First-principles data

- cubic CTi2, Ge atom occupying a Ti lattice site, site fraction 1/32: r²SCAN+SOC substitution energy 2.91 eV
- CdSn4Te5 in I4/m: SOGGA calculated band gap 0.00 eV
- Ca5GePd2 in Fmmm, Cu atom occupying a Pd lattice site, site fraction 1/8: PBEsol electronic DOS in a window of about ±0.4 eV centered on the Fermi energy 0.551 states/eV per atom
- Cu2ZnCl4 in I-42m: SOGGA (remark: doubtful) one-third of the trace of the high-frequency dielectric tensor 3.916, isotropically averaged refractive index n(λ → ∞) 1.979